| crystal | system | method | remark | result |
|---|---|---|---|---|
| amorphous In2O3 (a-In2O3) | In atom (bonded to 5 O at 2.05 to 2.30 Å), defect-free, quenched sample 5 | HSE06 on r²SCAN geometries | such values missed their lab check, which had only other elements; a learned potential made the glass | ¹¹⁵In NQCC (C_Q) 271 MHz |
| wurtzite ZnO with Mn on 16.7% of the cation sites | stress-free, one quasi-random Zn40Mn8O48 cell | r2SCAN meta-GGA | not checked against measurements | a 3.258 Å; unit-cell dimension along the c axis 5.242 Å |